DFT results

Compound  Symmetry  System  Theory  Result
Au₂CuSn  Fm3̄m, #225  at 4 GPa  OFR2  mean density of states in a window of roughly ±0.2 eV centred on EF 0.262 states/eV per atom; mean Fermi velocity ⟨vF⟩ 9.570 10⁵ m/s
Al₃B₄P₅As₂  Imm2, #44  -  DFT (r2SCAN)  ΔHf -0.31 eV/atom